- polar orthorhombic (Pca21) ZrO2 with Sm on 6.25% of the cation sites and compensating vacancies on 1.56% of the O sites, stress-free, one quasi-random Zr30Sm2O63 cell, single domain, axis 1 the long one and 3 along the polarization as counted from fluorite: r2SCAN+rVV10 clamped-ion piezoelectric coefficient e33 0.61 C m⁻², ion-relaxation contribution to e33 -2.30 C m⁻², clamped-ion C33 413 GPa
- ferroelectric orthorhombic (Pca2_1) HfO2 with 1.56% uncompensated oxygen vacancies (per O site), monodomain (001) epilayer, biaxial strain ε∥ = +2%, Hf32O63 cell, longest lattice axis as 1, direction of P from the fluorite parent as 3: r2SCAN+rVV10 clamped-ion piezoelectric coefficient e33 0.58 C m⁻², ion-relaxation contribution to e33 -2.71 C m⁻², clamped-ion C33 427 GPa